- HfBa$_{2}$OS$_{3}$ in Immm, #71: DFT (LDA) (remark: doubtful: it includes the strain energy of another functional's geometry) formation energy -2.47 eV per atom
- Pb$_{3}$SnTi$_{12}$ in Imm2, #44: hybrid DFT (HSE06) (remark: doubtful: it includes the strain energy of another functional's geometry) formation energy -0.14 eV per atom
- Rh$_{3}$YP in I4mm, #107: SG4 (remark: doubtful: it includes the strain energy of another functional's geometry) formation energy -0.92 eV per atom
- UBi2 in P4/nmm: PET-OMat-S (machine-learned potential) (remark: not the ground state) formation energy 0.05 eV per atom; vs experiment: formation enthalpy -102 kJ/mol (298 K)